With rev-vdW-DF2, we obtain for an ordered monolayer of the carboxylic acid C8H8O2 (R-COOH → RCOO* + ½ H2, R = benzyl) on (111) face of bare silver (Γ = 3.97 molecules nm⁻², 2/cell) (remark: not checked against measurements) a monolayer formation energy per molecule from the uncoated substrate and the vapor (negative values favorable) of -0.66 eV, an areal reaction energy ΔE/A (uncoated surface and gas as reference, ΔE < 0 favorable) of -2.6 eV/nm² and a Φ$_{bare}$ of 4.78 eV. With BEEF-vdW on rev-vdW-DF2 geometries, we obtain for an ordered monolayer of the amine C10H6F17N (R-NH2 → RNH2*, R = 1H,1H,2H,2H-perfluorodecyl) on (111) face of bare gold (Γ = 3.43 molecules nm⁻², 1/cell) (remark: not checked against measurements; without the herringbone reconstruction) a monolayer formation energy per molecule from the uncoated substrate and the vapor (negative values favorable) of -1.08 eV and a Φ$_{bare}$ of 5.37 eV. With rev-vdW-DF2, we obtain for an ordered monolayer of the thiol C6H6S (R-SH → RS* + ½ H2, R = phenyl) on bare ZrN(100) (3.82 molecules per nm², 2 per cell) (remark: not checked against measurements) a monolayer formation energy per molecule from the uncoated substrate and the vapor (negative values favorable) of -2.21 eV, an areal reaction energy ΔE/A (uncoated surface and gas as reference, ΔE < 0 favorable) of -8.5 eV/nm² and a Φ$_{bare}$ of 2.73 eV. With BEEF-vdW on rev-vdW-DF2 geometries, we obtain for an ordered monolayer of the silanetriol C6H8O3Si (O-H* + R-Si(OH)3 → O-Si(OH)2R* + H2O, R = phenyl) on α-quartz SiO2(10-10) with 7.6 vicinal silanols per nm² (Γ = 3.82 molecules nm⁻², 2/cell) (remark: not checked against measurements; the silanes aren't cross-linked) a monolayer formation energy per molecule from the uncoated substrate and the vapor (negative values favorable) of -0.38 eV. Calculations on an ordered monolayer of the phosphonic acid C10H6F17O3P (R-PO(OH)2 → RPO3H* + H*, R = 1H,1H,2H,2H-perfluorodecyl, H* on a surface anion) on bare β-Ga$_2$O$_3$(010) (Γ = 2.91 molecules nm⁻², 2/cell) with rev-vdW-DF2 (remark: not checked against measurements; the uncoated surface has a lower, rebuilt form; protons moved, so the layer isn't quite the equation's product; includes a rearrangement of the surface) yield a monolayer formation energy per molecule from the uncoated substrate and the vapor (negative values favorable) of -4.38 eV and an areal reaction energy ΔE/A (uncoated surface and gas as reference, ΔE < 0 favorable) of -12.8 eV/nm². With optB88-vdW on rev-vdW-DF2 geometries, we obtain for an ordered monolayer of the alkene C10H20 (C-H* + R-CH=CH2 → C-CH2CH2R*, R = octyl) on H-terminated diamond(111), with one H on each top C atom (Γ = 5.21 molecules nm⁻², 2/cell) (remark: not checked against measurements) a monolayer formation energy per molecule from the uncoated substrate and the vapor (negative values favorable) of -1.22 eV. With rev-vdW-DF2, we obtain for an ordered monolayer of the sulfonic acid C4H10O3S (R-SO3H → RSO3* + ½ H2, R = butyl) on bare Pt(111) (3.75 molecules per nm², 1 per cell) (remark: not checked against measurements) a monolayer formation energy per molecule from the uncoated substrate and the vapor (negative values favorable) of -0.72 eV, an areal reaction energy ΔE/A (uncoated surface and gas as reference, ΔE < 0 favorable) of -2.7 eV/nm² and a Φ$_{bare}$ of 5.99 eV. With optB88-vdW on rev-vdW-DF2 geometries, we obtain for an ordered monolayer of the carboxylic acid C13H10O2 (R-COOH → RCOO* + H*, R = biphenyl-4-yl, H* on a surface anion) on bare rutile SnO2(110) (4.66 molecules per nm², 2 per cell) (remark: not checked against measurements; sensitive to the slab's thickness; not every molecule is bonded to the surface; protons moved, so the layer isn't quite the equation's product) a monolayer formation energy per molecule from the uncoated substrate and the vapor (negative values favorable) of -2.87 eV.